{"compound": "orthorhombic sodium selenate", "space_group": "Cmcm, #63", "method": "hybrid DFT (HSE06)", "E_f [eV atom⁻¹]": -1.38, "lab value": "Na2SeO4 (Fddd): formation enthalpy -258 kcal/mol (298 K)"}
{"compound": "tetragonal NaCu₂Ga₈", "space_group": "I4/mmm, #139", "system": "(102) slab", "method": "DFT (r2SCAN)", "surface energy σ [J/m^2]": 0.85}
{"compound": "RhIrSe3", "space_group": "R-3", "system": "start: HSE06, carriers: holes", "method": "G0W0 from HSE06, with spin-orbit coupling where it matters, at 300 K", "hole DOS effective mass (G0W0) [m_e]": 0.47}
{"compound": "triclinic Si₂TeS", "space_group": "P1, #1", "method": "r2SCAN+rVV10", "V/N [Å³ per atom]": 25.9}